First-principles data

With r²SCAN on r²SCAN+rVV10 geometries, we obtain for reacted AlEt3 (split into C4H10Al (on O) and C2H5 (on Ga)) on bare amorphous InGaZnO4 (coverage 0.86 per nm²) (remark: one small patch, and a learned potential made the glass; other products may be lower) a vacuum level (VL) shift due to the adsorbate, referenced to the adsorbate-free surface of -0.49 eV.
Calculations on intact adsorbed MoF6 on bare α-Al2O3(0001) (coverage 0.73 per nm²) with r²SCAN on r²SCAN+rVV10 geometries (remark: partly dissociated, with a bond stretched by over 18%; at best metastable, as a reacted form is lower; a bond of the surface opens) yield a vacuum level (VL) shift due to the adsorbate, referenced to the adsorbate-free surface of 0.68 eV.
With r²SCAN on r²SCAN+rVV10 geometries, we obtain for reacted Mo(NMe2)4 (split into C6H18MoN3 (on O) and C2H6N (on Si)) on dried amorphous SiO2 surface with strained, exposed Si and a free OH density of 1.4 nm⁻² (θ = 0.69 nm⁻²) (remark: one small patch, and a learned potential made the glass; the surface is metastable, as it has a lower form; other products may be lower) a vacuum level (VL) shift due to the adsorbate, referenced to the adsorbate-free surface of -0.65 eV.
Calculations on intact adsorbed acetylacetone (enol) on amorphous HfO2 with 6.7 OH per nm² (coverage 0.84 per nm²) with r²SCAN on r²SCAN+rVV10 geometries (remark: one small patch, and a learned potential made the glass) yield a vacuum level (VL) shift due to the adsorbate, referenced to the adsorbate-free surface of -0.46 eV.
With r²SCAN on r²SCAN+rVV10 geometries, we obtain for reacted CO (turned into CH2NO (with NH2 from the slab, on Si)) on β-Si3N4(0001) slab terminated by 6.0 NH2 and 6.0 NH per square nanometer of surface (θ = 0.67 nm⁻²) (remark: other products may be lower) a vacuum level (VL) shift due to the adsorbate, referenced to the adsorbate-free surface of 0.25 eV.
With r²SCAN on r²SCAN+rVV10 geometries, we obtain for intact adsorbed HCOOH on bare (10-10) face of AlN (θ = 1.08 nm⁻²) (remark: at best metastable, as a reacted form is lower) a vacuum level (VL) shift due to the adsorbate, referenced to the adsorbate-free surface of 0.82 eV.
Calculations on intact adsorbed MgCp2 on dimerized Si(100) (2×1) fully covered by OH/H pairs, one per dimer, with the OH groups in line along one side of the row (θ = 0.85 nm⁻²) with r²SCAN on r²SCAN+rVV10 geometries yield a vacuum level (VL) shift due to the adsorbate, referenced to the adsorbate-free surface of 0.52 eV.
Calculations on intact adsorbed SiMe3Cl on bare monoclinic ZrO2(-111) (coverage 0.75 per nm²) with r²SCAN on r²SCAN+rVV10 geometries (remark: at best metastable, as a reacted form is lower) yield a vacuum level (VL) shift due to the adsorbate, referenced to the adsorbate-free surface of -0.79 eV.